First-principles data

clean Ge(100)-p(2×2) with buckled dimers, N atom (in C2H6N; bonded to 2 C, and to Ge of the surface) of the adsorbed product of the step Zr(NMe2)4 → Zr(NMe2)3* + NMe2*, coverage 0.78 per nm²; r²SCAN ΔSCF on r²SCAN+rVV10 geometries (remark: its lab check passed, but had no case like this; the product may have lower forms); EB(N 1s) (adsorbate-free surface E_vac = 0, calibrated to one experimental line): 402.61 eV
O-vacancy defect near the interface between HfSiO4 and Si(001), 0.7 Å into the amorphous HfSiO4 from interface 2, the lower (001) face of Si against HfSiO4, at a site bonded to 2 Hf + 1 Si, Fermi level at the VBM of Si, against O2 molecules; HISS (remark: one site in one model; not converged with the cell's size; a lower structure may be missing; not checked against measurements); ΔHf (q = +2): 5.28 eV
hexagonal La2O3, Sc replacing La (ScLa), net spin 1 μB at charge +1 and 0 μB at charge 0; HSE06 (remark: from an extrapolated curve; such values missed their lab check); Franck–Condon energy EFC in final charge state +1, from the ground-state geometry of initial charge state 0: 0.93 eV; Huang–Rhys factor S for relaxation in charge state +1 from the geometry of charge state 0: 33
bare MgO(100), Al atom (bonded to 3 C, and to O of the surface) of intact adsorbed AlEt3, coverage 0.71 per nm²; r²SCAN ΔSCF on r²SCAN+rVV10 geometries (remark: its lab check passed, but had no case like this; its calibration, in a metal, may not carry over); EB(Al 2p3/2) (adsorbate-free surface E_vac = 0, calibrated to one experimental line): 76.61 eV
zinc blende Al0.67Sc0.33N with Mg on 8.33% of the cation sites and Si on 8.33% of the cation sites, stress-free, one quasi-random Al24Sc16Si4Mg4N48 cell; r2SCAN (remark: not checked against measurements); lattice parameter a: 4.545 Å
Sc-doped GaN (P63mc, 6.25% of Ga sites substituted, 2.7×10²¹ cm⁻³), periodic array of neutral dopants, at the undoped r2SCAN lattice, no spin-orbit coupling; TASK on r²SCAN geometries (remark: the same calculation in HSE06 missed its lab check); calculated doped-minus-undoped band gap difference using the host-like band edges: 0.214 eV
Se-for-As substituted dangling-bond site (one As, one Ga and one In back-bond) near the interface of Al2O3 on the As-terminated In0.5Ga0.5As(001) surface, 1.3 Å into the In0.5Ga0.5As from interface 2, the lower As-terminated (001) face of In0.5Ga0.5As against Al2O3; HISS (remark: one site in one model; one charge is only metastable; the same calculation in HSE06 missed its lab check); (0/-1) charge transition level above the VBM of In0.5Ga0.5As: 1.00 eV; (0/-2) charge transition level above the VBM of In0.5Ga0.5As: 0.94 eV; (-1/-2) charge transition level above the VBM of In0.5Ga0.5As: 0.88 eV
the gas-phase oxidative addition WCp2 + N2H4 → W(NH2)2Cp2; ωB97X-D3(BJ); reaction entropy ΔSr (298 K, 1 bar): -185.2 J/(mol K); ΣZPE(products) − ΣZPE(reactants): 6.2 kJ mol⁻¹
the reaction MoF5* → MoF4* + F* on Si-terminated Mo3Si(110) precovered with 5.9 CH3 per nm², 1.35 nm² cell; harmonic transition-state theory on rev-vdW-DF2 (remark: this method missed its lab check on clean surfaces' barriers; the layer rearranges into a higher form than its reference, and a lower one may exist; the surface itself rearranges; may be too fast, as any rise to the separated fragments isn't counted; further bonds break past the saddle); decadic logarithm of the forward rate coefficient in s⁻¹ at 200 °C: 9.7; decadic logarithm of the forward rate coefficient in s⁻¹ at 300 °C: 10.3; decadic logarithm of the forward rate coefficient in s⁻¹ at 400 °C: 10.7
fluorinated m-HfO2 (001) slab, 7.6 bridging F/nm², then 5.7/nm² O each exchanged for 2 F, recoil ejection of HfF from the surface, kick along the outward normal to the group HfF as a whole, which has 2 Hf-O and 5 Hf-F bonds to the surface and whose Hf lies 1.61 Å below the highest atom, 1.06 nm² cell at 0 K, one trajectory after a recoil of 7.658 eV, the departing fragment being the kicked atoms with any ligands that hung on them, less any that have broken away; r²SCAN molecular dynamics (remark: may be off, as the trajectory didn't conserve energy well); departing fragment's kinetic energy normal to the surface at 20.04 fs: 6.46 eV; departing fragment's kinetic energy normal to the surface at 41.04 fs: 4.83 eV; departing fragment's kinetic energy normal to the surface at 65.04 fs: 3.48 eV; departing fragment's kinetic energy normal to the surface at 98.04 fs: 2.04 eV; departing fragment's kinetic energy normal to the surface at 137.04 fs: 1.11 eV; departing fragment's kinetic energy normal to the surface at 188.04 fs: 0.87 eV
amorphous In-Zn mixed oxide with a molar In-to-Zn ratio of 1:2, O atom (bonded to 2 In and 2 Zn at 1.90 to 2.26 Å), defect-free, quenched sample 4; HSE06 on r²SCAN geometries (remark: such values missed their lab check; a learned potential made the glass); C_Q(¹⁷O): 2.98 MHz
planar-constrained hexagonal h-GaN with 6.25% of the cations replaced by Mg and 2.08% by W, stress-free, one quasi-random Ga44Mg3WN48 cell; LDA (remark: not checked against measurements); lattice parameter a: 3.299 Å; c-axis lattice constant: 4.638 Å
CH3CH2CH3 adsorbed on Al-terminated D023-ZrAl3(110); rev-vdW-DF2 (remark: this method missed its lab check); surface binding energy of the adsorbate, Eb (negative if bound): -0.29 eV; ΔE_form (ref. CH4(g) and H2(g)): 1.04 eV
(101) surface of α-cristobalite SiO2 with a single-silanol density of 4.9 nm⁻², C atom (bonded to 3 C and Ga; one of 3 alike) of intact adsorbed Ga(tBu)3, coverage 0.61 per nm²; r²SCAN ΔSCF on r²SCAN+rVV10 geometries (remark: not checked against measurements); core-level C 1s binding-energy shift (relative to C bonded to 3 C and Ga in gaseous Ga(tBu)3): -0.69 eV; initial-state part of the C 1s shift (relative to C bonded to 3 C and Ga in gaseous Ga(tBu)3): -0.19 eV; final-state (screening) part of the C 1s shift (relative to C bonded to 3 C and Ga in gaseous Ga(tBu)3): -0.50 eV
alpha-Ga2O3 (R-3c, #167), Pt at an interstitial site (Pt_i); r2SCAN (remark: the spin is unsure; a lower state may be missing; the guest may have taken a host atom's site); N_unpaired (q = +4): 0.0
vapor-phase conversion of RhH(CO)3 into RhH2Br(CO)3 via HBr oxidative addition; PW6B95-D3(BJ)//ωB97X-D3(BJ) (remark: the same calculation in ωB97M-V missed its lab check on transition metals' reaction enthalpies); molar reaction enthalpy ΔrH at T = 298 K: -48.6 kJ mol⁻¹
Zn-substituted BAs (F-43m, B-site dopant fraction 6.25%, dopant concentration 2.3×10²¹ cm⁻³), periodic array of neutral dopants, at the undoped r2SCAN lattice, no spin-orbit coupling; TASK on r²SCAN geometries (remark: not checked against measurements); M_rms·V_cell for dopant scattering of holes (q = 0.93 Å⁻¹, states 0.52 eV from Ev): 140 eV Å³
GaAs(110) clean surface, reaction Ga(CH3)3(g) → Ga(CH3)2* + CH3* (dissociative adsorption; Ga(CH3)2 goes to the Sb atom and CH3 to the Ga atom) at two bonded surface atoms (bare Ga and bare Sb), 1.35 nm² cell; transition-state theory on RPBE//r²SCAN+rVV10 (remark: r2SCAN+rVV10 missed its lab check on barriers); base-10 logarithm of the per-site rate (s⁻¹, per free site) of barrier crossing from the gas at 1 Torr and 400 °C: -4.9; base-10 logarithm of the per-site rate (s⁻¹, per free site) of barrier crossing from the gas at 1 Torr and 550 °C: -4.0; base-10 logarithm of the per-site rate (s⁻¹, per free site) of barrier crossing from the gas at 1 Torr and 700 °C: -3.4
the aqueous oxidation of the Si-H bond of Si(OH)3-H by H2O2 with HF, 3 further explicit waters, etchant at 1 mol/L, its parts already together, multistep oxidation; ωB97M-V/C-PCM//B3LYP-D4 (remark: this method missed its lab check; the change with temperature is unreliable); log10(k_Eyring/s⁻¹) per bond at 80 °C with 1 mol/L pre-associated etchant: -6.3
fully NH-covered TiN(111), with NH on the N sites that continue the bulk lattice, C atom (in C4H13N2Si; bonded to 3 H and N; one of 4 alike) of the adsorbed product of the step N-H* + SiH(NMe2)3 → N-SiH(NMe2)2* + HNMe2, coverage 1.08 per nm²; r²SCAN on r²SCAN+rVV10 geometries (remark: an idealized termination; the product may have lower forms); ground-state partial charge on C from Bader analysis: 0.39 e; max–min spread in initial-state C 1s chemical shifts among like atoms: 0.13 eV
rutile TiO2 (P42/mnm, #136), Ru replacing Ti (RuTi), charge +1, spin 3/2, about D2h symmetry, nucleus: O with 1 Ru at 1.96 Å and 2 Ti at 1.99 Å, 1.96 Å from the atom with the most spin, mean of 2 alike; PBEsol on HSE06 geometries; isotropic ¹⁷O HFCC: 0.41 MHz; ¹⁷O anisotropic hfi parameter (A∥ − a)/2: 2.42 MHz; e²qQ/h for ¹⁷O: -3.65 MHz; net spin within the atom's Voronoi cell: 0.092 electrons
clean In0.5Ga0.5As(110) surface, etch step (*As)2(*AsBr)InBr → the surface without it + InBr(g) (InBr leaving; once the site has reacted with 1 Br2), 1.46 nm² cell; HSE06-D3(BJ)//r²SCAN+rVV10 (remark: not checked against measurements; the alloy is an ordered stand-in); reaction energy with the separated products as the final state: 3.01 eV; desorption energy of the volatile product: 1.39 eV
the reaction Mo(C6H6)2* → Mo(cyclo[CCHCHCHCHCH])(C6H6)* + H* on Si-terminated Mo5Si3(110); r²SCAN+rVV10//rev-vdW-DF2 (remark: this method puts whole depositions too far uphill); reaction energy with each species adsorbed separately: -2.07 eV
amorphous In-Ga oxide (In:Ga = 1:5), O atom (bonded to 1 In and 2 Ga at 1.89 to 2.13 Å), defect-free, quenched sample 7; HSE06 on r²SCAN geometries (remark: such values missed their lab check; a learned potential made the glass); C_Q(¹⁷O): 5.77 MHz
wurtzite AlN (P63mc, #186), Co replacing Al (CoAl), charge +1, spin 5/2, about C3v symmetry, nucleus: Al with 4 N at 1.88 to 1.94 Å, 3.1 Å from the atom with the most spin, mean of 3 alike; HSE06; ²⁷Al quadrupolar coupling constant: 6.40 MHz; η_EFG: 0.07; net spin within the atom's Voronoi cell: 0.011 electrons; s-projected spin magnetization within the atom's PAW sphere: 0.001 electrons; p-orbital spin population in the atom's PAW sphere: 0.004 electrons; d-orbital spin population in the atom's PAW sphere: 0.004 electrons
MoN (Pnma), Pd on Mo's site, rich limits set by the pure elements or spontaneous vacancies, ignoring other compounds; optB86b-vdW on r²SCAN geometries (remark: not checked against measurements; the perfect host can distort, which makes this less sure); solution energy of Pd under Mo-rich conditions, relative to bulk Pd: 2.93 eV; solution energy of Pd under N-rich conditions, relative to bulk Pd: 1.85 eV
Ge-Ge bond cleavage in Ge(GeH3)3-GeH3 (a cluster model of germanium) by NH2O⁻ in aqueous solution, 3 further explicit waters, etchant at 1 mol/L, direct path with no adduct; r²SCAN-D4/SMD//B3LYP-D4 (remark: this method missed its lab check; no saddle was found, so a constrained structure stands in for it); Gibbs free energy of the first transition state (Ge-O bond formation and Ge-Ge bond cleavage) relative to the separated reactants at 25 °C: 101.8 kJ mol⁻¹
Zr_Si near the o-Hf0.5Zr0.5O2(100)/a-SiO2 interface, 2.0 Å into the amorphous SiO2 from interface 1, at a site bonded to 4 O, Fermi level at the VBM of orthorhombic Hf0.5Zr0.5O2, against hcp Zr and Si; HISS (remark: one site in one model; a hybrid's energy for a metal is a doubtful reference; not checked against measurements); ΔHf (q = 0): -1.13 eV
the reaction AlH(CH3)2* → Al(CH3)2* + H* on Al/Co-terminated CoAl(110) precovered with 6.6 CH3 per nm², 0.91 nm² cell; RPBE//rev-vdW-DF2 (remark: the layer rearranges into a higher form than its reference, and a lower one may exist; an adsorbed state may be short-lived); reverse Ea relative to isolated adsorbed products: 0.03 eV
clean Ir(111) surface, Ge atom (bonded to 4 Cl, and to Ir of the surface) of intact adsorbed GeCl4, coverage 0.98 per nm²; r²SCAN ΔSCF on r²SCAN+rVV10 geometries (remark: its lab check passed, but had no case like this; partly dissociated, with a bond stretched by over 18%; a 3p hole stands in for the 3d one; at best metastable, as a reacted form is lower); binding energy of the Ge 3d5/2 photoemission line (zero at the Fermi level, calibrated using one measured line): 30.22 eV
amorphous In-Ga mixed oxide with a molar In-to-Ga ratio of 2:1, In atom (bonded to 5 O; to 6 O without the defect; 2.38 Å from the defect) at an O vacancy holding one H (charge -1; as H on metal; the missing O was bonded to 2 In and 1 Ga; nearest metals Ga at 1.8 Å, In at 2.0 Å, In at 2.4 Å, In at 3.4 Å and In at 3.5 Å); r2SCAN (remark: such values missed their lab check, which had only other elements; a learned potential made the glass; it may ionize in a larger cell; metals trap two of the electrons, and in HSE06 such forms are almost never as stable as charge +1; includes a lasting rearrangement of the glass); ¹¹⁵In NMR quadrupolar coupling parameter C_Q: 345 MHz; quadrupolar asymmetry: 0.66
amorphous Ga-Zn oxide (Ga:Zn = 5:1), hydroxyl's O at an O vacancy holding two H (charge +2); r2SCAN (remark: such values missed their lab check; a learned potential made the glass); mean magnitude of the ¹⁷O quadrupolar coupling constant C_Q over 8 sites: 6.20 MHz; smallest absolute ¹⁷O quadrupole coupling constant C_Q among 8 sites: 3.37 MHz; maximum magnitude of the ¹⁷O quadrupolar coupling constant C_Q over 8 sites: 8.14 MHz; 1σ spread in the magnitude of C_Q(¹⁷O) across 8 sites: 1.42 MHz